Calculated properties

Task: estimate the r2SCAN result for R3m-phase InGaZnO4 doped on the Ga site at Ti/(Ti + Ga) = 25 at.% (3.1×10²¹ Ti atoms/cm³) (crystal with Ga and Zn in separate layers, periodic array of neutral dopants, at the undoped r2SCAN lattice) (remark: not checked against measurements).
Answer: mean lattice strain Δa/a on cell relaxation 0.584 %, strain along the c axis if the cell were allowed to relax 0.575 %, strain normal to the c axis if the cell were allowed to relax 0.589 %, Δa/a per unit doping concentration 1.91 Å³ and calculated bandgap shift caused solely by the dopants' lattice strain -0.067 eV

Q: What does r2SCAN give for SnO2 (P42/mnm) with Pb on 4.17% of the Sn sites (1.1×10²¹ cm⁻³) (periodic array of neutral dopants, at the undoped r2SCAN lattice) (remark: not checked against measurements)?
A: The mean lattice strain Δa/a on cell relaxation is 0.205 %, the strain along the c axis if the cell were allowed to relax is 0.245 %, the strain normal to the c axis if the cell were allowed to relax is 0.185 %, the Δa/a per unit doping concentration is 1.78 Å³ and the calculated bandgap shift caused solely by the dopants' lattice strain is -0.073 eV.

Q: What does r2SCAN give for Ge-doped InAs (F-43m, 6.25% of In sites substituted, 1.1×10²¹ cm⁻³) (periodic array of neutral dopants, at the undoped r2SCAN+rVV10 lattice) (remark: not checked against measurements; rough, as the carriers share unlike valleys)?
A: The mean lattice strain Δa/a on cell relaxation is -0.103 %, the Δa/a per unit doping concentration is -0.93 Å³ and the calculated bandgap shift caused solely by the dopants' lattice strain is 0.017 eV.

Task: estimate the r2SCAN result for InAs (F-43m) with Si on 6.25% of the In sites (1.1×10²¹ cm⁻³) (periodic array of neutral dopants, at the undoped r2SCAN+rVV10 lattice) (remark: not checked against measurements; rough, as the carriers share unlike valleys).
Answer: mean lattice strain Δa/a on cell relaxation -0.267 %, Δa/a per unit doping concentration -2.41 Å³ and calculated bandgap shift caused solely by the dopants' lattice strain 0.044 eV

Q: What does r2SCAN give for SiGe (F-43m) with Al on 1.56% of the Ge sites (3.7×10²⁰ cm⁻³) (ordered alloy, periodic array of neutral dopants, at the undoped r2SCAN lattice) (remark: not checked against measurements)?
A: The mean lattice strain Δa/a on cell relaxation is 0.044 %, the Δa/a per unit doping concentration is 1.19 Å³ and the calculated bandgap shift caused solely by the dopants' lattice strain is 0.002 eV.

Task: estimate the r2SCAN result for germanium-doped 3C-SiC (F-43m) with [Ge_Si] = 7.6×10²⁰ cm⁻³ (1.56% of that sublattice) (periodic array of neutral dopants, at the undoped r2SCAN lattice) (remark: not checked against measurements).
Answer: mean lattice strain Δa/a on cell relaxation 0.078 %, Δa/a per unit doping concentration 1.03 Å³ and calculated bandgap shift caused solely by the dopants' lattice strain 0.002 eV

Task: estimate the r2SCAN result for P42/mnm SnO2 containing 8.6×10²⁰ F atoms/cm³ in place of 1.56% of the O atoms (periodic array of neutral dopants, at the undoped r2SCAN lattice) (remark: not checked against measurements).
Answer: mean lattice strain Δa/a on cell relaxation 0.247 %, strain along the c axis if the cell were allowed to relax 0.322 %, strain normal to the c axis if the cell were allowed to relax 0.209 %, Δa/a per unit doping concentration 2.86 Å³ and calculated bandgap shift caused solely by the dopants' lattice strain -0.089 eV

Q: What does r2SCAN give for a 3C-SiC crystal (F-43m) with 1.5×10²¹ arsenic atoms per cubic centimeter incorporated on 3.12% of its silicon sites (periodic array of neutral dopants, at the undoped r2SCAN lattice) (remark: not checked against measurements)?
A: The mean lattice strain Δa/a on cell relaxation is 0.098 %, the Δa/a per unit doping concentration is 0.65 Å³ and the calculated bandgap shift caused solely by the dopants' lattice strain is 0.002 eV.

Task: estimate the r2SCAN result for a 3C-SiC crystal (F-43m) with 1.8×10²¹ nitrogen atoms per cubic centimeter incorporated on 3.7% of its carbon sites (periodic array of neutral dopants, at the undoped r2SCAN lattice) (remark: not checked against measurements).
Answer: mean lattice strain Δa/a on cell relaxation -0.174 %, Δa/a per unit doping concentration -0.97 Å³ and calculated bandgap shift caused solely by the dopants' lattice strain -0.003 eV

Task: estimate the r2SCAN result for 3C-SiC (F-43m) with Sn on 0.926% of the C sites (4.5×10²⁰ cm⁻³) (periodic array of neutral dopants, at the undoped r2SCAN lattice) (remark: not checked against measurements).
Answer: mean lattice strain Δa/a on cell relaxation 0.351 %, Δa/a per unit doping concentration 7.84 Å³ and calculated bandgap shift caused solely by the dopants' lattice strain 0.007 eV

Q: What does r2SCAN give for Pb-doped SiGe (F-43m, 6.25% of Ge sites substituted, 1.5×10²¹ cm⁻³) (ordered alloy, periodic array of neutral dopants, at the undoped r2SCAN lattice) (remark: not checked against measurements)?
A: The mean lattice strain Δa/a on cell relaxation is 0.674 %, the Δa/a per unit doping concentration is 4.60 Å³ and the calculated bandgap shift caused solely by the dopants' lattice strain is 0.031 eV.

Q: What does r2SCAN+rVV10 give for 2H-MoS2 (P63/mmc) with As on 6.25% of the S sites (2.3×10²¹ cm⁻³) (bulk layered crystal, periodic array of neutral dopants, at the undoped r2SCAN+rVV10 lattice) (remark: not checked against measurements)?
A: The mean lattice strain Δa/a on cell relaxation is -0.105 %, the strain along the c axis if the cell were allowed to relax is -1.353 %, the strain normal to the c axis if the cell were allowed to relax is 0.519 %, the Δa/a per unit doping concentration is -0.46 Å³ and the calculated bandgap shift caused solely by the dopants' lattice strain is -0.082 eV.